{"formula": "C substituting for one Cu atom at a depth of 1.0 Å in Al-terminated θ-CuAl₂(001)", "case": "C relaxes off the site", "xc": "BEEF-vdW on rescaled rev-vdW-DF2 geometries", "remark": "the same calculation in rev-vdW-DF2 missed its lab check on pure metals", "substitutional incorporation energy (C supplied by gaseous CH₄ minus 2 H₂, displaced Cu going to crystalline Cu) [eV]": 2.43, "E_seg (vs. equivalent site 3.5 Å deep, negative when this site is preferred) [eV]": -1.11}
{"formula": "rutile TiO₂–ZrO₂ with (110) superlattice ordering", "case": "1 and 3 cation planes in turn, stress-free, space group Pm, the ideal rutile cell's axes a ≤ b", "xc": "DFT-LDA", "remark": "the same calculation in r2SCAN+rVV10 missed its lab check; the cell is polar, so this may be a frozen ferroelectric's response; undoped rutile TiO2 comes out much too soft", "soft-mode frequency ωs in the a direction [cm^-1]": 177, "ω_soft (E ∥ b) [cm^-1]": 177, "c-axis soft-mode frequency [cm^-1]": 253, "proportion of the ionic dielectric response along a arising from the soft phonon": 0.31, "b-axis soft-mode contribution normalized to the b-axis ionic dielectric constant": 0.31, "soft-mode fraction of the ionic dielectric constant along c": 0.31}
{"formula": "F-terminated Si₀.₅Ge₀.₅(100)-(2×1) surface with one F per dimer atom", "case": "etch step (*Ge)2(*GeF)SiF + H(g) → (*Ge)2SiHF + *GeF• (H• breaking the Si-Ge dimer bond, from the Si side), at a site where one Si atom starts bonded to F at 1.59, Ge at 2.38, Ge at 2.39, Ge at 2.46 Å, 1.22 nm² cell", "xc": "r2SCAN+rVV10", "remark": "one random arrangement of the alloy", "new silicon–hydrogen bond length in the product [Å]": 1.48}
{"formula": "gaseous NFBr2", "case": "name: dibromofluoroamine", "xc": "CCSD(T)//ωB97X-D3(BJ)", "vertical IE [eV]": 10.53}
{"formula": "HfO₂/SiO₂/Si(001)", "case": "Si atom (bonded to 4 O at 1.60 to 1.65 Å; 2.5 Å into the amorphous SiO2 from the Si/SiO2 interface at the channel's lower face) in a stack", "xc": "r2SCAN ΔSCF on HSE06 geometries", "remark": "atoms' shifts narrowly missed their lab check; one small model of the interface; the frozen core made Si's shifts 12% too large in test molecules; includes this model's interface dipole", "Si 2p core-electron binding energy shift (ΔCEBE), with the average inside the silicon set to zero [eV]": 3.26}
{"formula": "the gas-phase dissociative electron attachment e⁻ + OsH4 → OsH3⁻ + H", "xc": "CCSD(T)//ωB97X-D3(BJ)", "remark": "not checked against measurements; a ground state's spin is unsure", "thermochemical reaction threshold ΔE(0 K) [eV]": 1.80}
{"formula": "interstitial C at the Σ5 (310)[001] symmetric tilt grain boundary in L12 Al3Sc", "case": "one solute atom per 1.06 nm²", "xc": "GGA-PBEsol", "remark": "not checked against measurements", "minimum segregation energy over all sites, referenced to an interstitial site in bulk Al₃Sc (negative = attractive) [eV]": -0.82}
{"formula": "amorphous HfOF2", "case": "top Hf atom (originally bonded to 6 F) carrying 1 Cl (the surface has 1 F fewer), 1.39 nm² cell", "xc": "r2SCAN+rVV10", "remark": "one site of one small amorphous model", "Bader charge of the Hf atom [e]": 2.82, "outward displacement Δz of the hafnium atom [Å]": 0.04, "shortest bond distance from the Hf atom to the surface [Å]": 2.01, "number of bonds anchoring the hafnium atom to the surface that remain": 5}
{"formula": "t-phase (P42/nmc) Hf₀.₅Zr₀.₅O₂ with an uncompensated O-vacancy concentration of 3.12% of O sites", "case": "stress-free, one quasi-random Hf16Zr16O62 cell", "xc": "r²SCAN", "remark": "not checked against measurements", "calculated electronic band gap (counting any defect levels) [eV]": 1.34}
{"formula": "clean (0001) surface of ruthenium", "case": "surface Ru atom (bonded to 9 Ru, and to O of the adsorbate; level with the adsorbate-free surface's top heavy atom) beside reacted WOCl4 (split into Cl3OW (on Ru) and Cl (on Ru)), coverage 0.99 per nm²", "xc": "r2SCAN+rVV10", "remark": "other products may be lower", "d_min(Ru–Ru) [Å]": 2.57, "max. Ru-Ru bond distance [Å]": 2.81, "interatomic distance of the Ru-O bond (substrate to adsorbate) [Å]": 2.11}
{"formula": "gaseous ScCl3(CO)", "case": "name: carbonyltrichloroscandium", "xc": "binary-encounter-Bethe (BEB) theory on Hartree-Fock orbitals with an ωB97M-V threshold", "remark": "not checked against measurements; Hartree-Fock's electronic state may differ from DFT's", "Maxwellian electron-impact ionization rate coefficient at Te = 2 eV [m³/s]": 2e-16, "Maxwellian electron-impact ionization rate coefficient at Te = 3 eV [m³/s]": 2.1e-15, "Maxwellian electron-impact ionization rate coefficient at Te = 5 eV [m³/s]": 1.7e-14, "Maxwellian electron-impact ionization rate coefficient at Te = 10 eV [m³/s]": 9.5e-14}
{"formula": "CO/RhSi(011) (MnP-type, Si-terminated, axes b < a < c)", "xc": "detailed balance with unit sticking on rev-vdW-DF2", "remark": "this method missed its lab check on binding energies", "lg(k_des/s⁻¹) at T = 200 °C": 3.1, "lg(k_des/s⁻¹) at T = 300 °C": 5.3, "lg(k_des/s⁻¹) at T = 400 °C": 6.9}
{"formula": "an extra H atom in amorphous Cu50Zr50", "case": "mean over cells, no tunneling", "xc": "RPBE + harmonic transition-state theory on rescaled r2SCAN geometries and vibrations", "remark": "the same calculation in r2SCAN missed its lab check on diffusion barriers; for H in metallic glasses such barriers are mostly above the measured ones; a learned potential made the glass; may be off by several orders of magnitude", "log₁₀(D/m² s⁻¹) at 25 °C": -15.3, "log₁₀(D/m² s⁻¹) at 100 °C": -13.5, "log₁₀(D/m² s⁻¹) at 400 °C": -10.3}
{"formula": "WF₆ adsorbate on NH₂/NH-terminated β-Si₃N₄(0001) (6.0 NH₂ nm⁻², 6.0 NH nm⁻²)", "case": "coverage 0.67 per nm², intact", "xc": "RPBE-D3//r2SCAN+rVV10", "remark": "not checked against measurements", "E_ads (negative for stable adsorption) [eV]": -0.74}
{"formula": "amorphous Ga-Zn oxide (Ga:Zn = 2:1)", "case": "Ga atom (with a share of the trapped electrons; neighbours O at 1.94, 1.95 and 2.05 Å; nearest metal Zn at 2.42 Å; 4.25 Å from the defect) at interstitial H (charge -1; as a hydroxyl; nearest metals Zn at 2.6 Å, Zn at 2.6 Å, Zn at 2.6 Å, Zn at 2.7 Å and Zn at 2.7 Å)", "xc": "HSE06 on r2SCAN geometries", "remark": "such values missed their lab check; a learned potential made the glass; metals trap two of the electrons, and in HSE06 such forms are almost never as stable as charge +1; includes a lasting rearrangement of the glass", "⁷¹Ga quadrupole coupling constant (C_Q) [MHz]": -28.2, "ηQ": 0.40}
{"formula": "clean TiN(100)", "case": "reaction Ru(EtCp)(dmpd) → Ru(EtCp)* + dmpd* (Ru(EtCp)(dmpd) = (2,4-dimethylpentadienyl)(ethylcyclopentadienyl)ruthenium) at a full inhibitor layer of pyridine (bound by pyridine → C5H4N* + ½ H2; 4.5 per nm²), 1.78 nm² cell", "xc": "optB88-vdW//r2SCAN+rVV10", "remark": "not checked against measurements; from a constrained structure, not a true saddle; its electronic state is in doubt", "apparent activation energy relative to the separated reactants [eV]": 8.16, "activation energy Ea referenced to the adsorbed state [eV]": 8.96, "change in transition-state energy on inhibition, inhibited minus uninhibited, most favourable site on each surface [eV]": 8.17}